First-principles data

HSE06 ΔSCF on r2SCAN geometries run on wurtzite GaN in P63mc, P on N's site next to S on N's site, charge +1, atom: S with 4 Ga at 2.23 to 2.27 Å, part of the defect (remark: such values missed their lab check, which had only other elements) finished: S 2p XPS chemical shift vs. S on the N site (q = +1) = -0.04 eV
HSE06 ΔSCF on r2SCAN geometries run on monoclinic HfO2 in P21/c, S on O's site next to Y on Hf's site, charge +1, on the O site with 3 Hf at 2.04 to 2.14 Å, atom: S with 1 O at 1.71 Å, 3 Hf at 2.51 to 2.67 Å and 1 Y at 2.71 Å, part of the defect (remark: such values missed their lab check, which had only other elements) finished: S 2p XPS chemical shift vs. S on the O site (q = 0) = 2.99 eV
HSE06 ΔSCF on r2SCAN geometries run on sphalerite (zinc sulfide), sulfur divacancy, charge 0, atom: S with 4 Zn at 2.27 to 2.37 Å, 3.8 Å from the defect (remark: such values missed their lab check, which had only other elements) finished: binding-energy shift of the S 2p photoemission peak from its position in the defect-free material = 0.22 eV